Simulation summary

With HSEsol, we obtain for cubic Cs₂GeCl₆ [Fm3̄m, #225] a net magnetization of 0.00 Bohr magnetons per atom.
Calculations on rhombohedral EuPdAu₄ [R3m, #160] with DFT (r2SCAN) yield a net magnetization of 1.15 Bohr magnetons per atom.
Calculations on MgMn6In2Ga2Sn2 [P6/mmm] with DFT (r2SCAN) yield a net magnetization of 0.00 Bohr magnetons per atom.
Calculations on Rb2MgSi4 [F-43m] with DFT (r2SCAN) yield a net magnetization of 0.00 Bohr magnetons per atom.